Task: estimate the HSEsol result for Ba₂OS (R-3m).
Answer: theoretical minimum direct band gap 3.026 eV

Q: What does PET-OMat-S+D3(BJ) (machine-learned potential) give for Cu2MnTiS2Se2 (Fmm2) (remark: not the ground state)?
A: The ΔHf is -0.6 eV per atom.